Simulation summary

RbLuNiO3 (Cmcm) by r2SCAN+U => mean Bader basin volume (Rb) 25.9 Å³, mean Bader basin volume (Lu) 11.9 Å³, mean Bader basin volume (Ni) 11.2 Å³, mean Bader basin volume (O) 16.5 Å³
Sc5ZrSn3 (P6_3/mcm) by r2SCAN => mean Bader basin volume (Sc) 14.0 Å³, mean Bader basin volume (Zr) 21.0 Å³, mean Bader basin volume (Sn) 37.0 Å³
Y3CoIn (P-1) by r2SCAN => mean Bader basin volume (Y) 20.0 Å³, mean Bader basin volume (Co) 29.5 Å³, mean Bader basin volume (In) 40.8 Å³
Na3Pr2TbTe6 (C2/m) by r2SCAN+rVV10 => mean Bader basin volume (Na) 10.2 Å³, mean Bader basin volume (Pr) 22.0 Å³, mean Bader basin volume (Tb) 18.5 Å³, mean Bader basin volume (Te) 49.7 Å³
C4H7InO5 (Cmcm) by r2SCAN+rVV10 => mean Bader basin volume (In) 11.5 Å³, mean Bader basin volume (H) 5.9 Å³, mean Bader basin volume (C) 7.5 Å³, mean Bader basin volume (O) 16.9 Å³
MgGa2TiO6 (R3) by r2SCAN => mean Bader basin volume (Mg) 4.6 Å³, mean Bader basin volume (Ga) 7.2 Å³, mean Bader basin volume (Ti) 6.9 Å³, mean Bader basin volume (O) 12.2 Å³
La2Cu3Zn5 (Ibam) by r2SCAN => mean Bader basin volume (La) 22.4 Å³, mean Bader basin volume (Cu) 16.9 Å³, mean Bader basin volume (Zn) 17.3 Å³
C10H11NOS (P-1) by r2SCAN+rVV10 => mean Bader basin volume (C) 8.9 Å³, mean Bader basin volume (H) 6.1 Å³, mean Bader basin volume (O) 18.2 Å³, mean Bader basin volume (N) 11.0 Å³, mean Bader basin volume (S) 26.0 Å³
NiIrSb6 (C2/m) by r2SCAN+rVV10 => mean Bader basin volume (Ni) 14.1 Å³, mean Bader basin volume (Ir) 22.6 Å³, mean Bader basin volume (Sb) 26.5 Å³
InGa6Al (P4/mmm) by r2SCAN => mean Bader basin volume (In) 21.3 Å³, mean Bader basin volume (Ga) 19.0 Å³, mean Bader basin volume (Al) 14.4 Å³
Ba4PdGa (C2/c) by r2SCAN => mean Bader basin volume (Ba) 39.1 Å³, mean Bader basin volume (Pd) 37.8 Å³, mean Bader basin volume (Ga) 55.6 Å³
Sr3Ag2Au9 (Immm) by r2SCAN => mean Bader basin volume (Sr) 18.5 Å³, mean Bader basin volume (Ag) 18.9 Å³, mean Bader basin volume (Au) 24.4 Å³
Mn2Rh5ZnB2 (P4/mbm) by r2SCAN => mean Bader basin volume (Mn) 10.8 Å³, mean Bader basin volume (Rh) 15.7 Å³, mean Bader basin volume (Zn) 10.8 Å³, mean Bader basin volume (B) 6.6 Å³
V6CrGa (Amm2) by r2SCAN => mean Bader basin volume (V) 12.3 Å³, mean Bader basin volume (Cr) 14.4 Å³, mean Bader basin volume (Ga) 16.8 Å³
ThSiTe (I4/mmm) by r2SCAN+rVV10 => mean Bader basin volume (Th) 22.4 Å³, mean Bader basin volume (Si) 23.7 Å³, mean Bader basin volume (Te) 33.6 Å³
CaYMgZn (F-43m) by r2SCAN => mean Bader basin volume (Ca) 15.5 Å³, mean Bader basin volume (Y) 22.8 Å³, mean Bader basin volume (Mg) 28.6 Å³, mean Bader basin volume (Zn) 36.8 Å³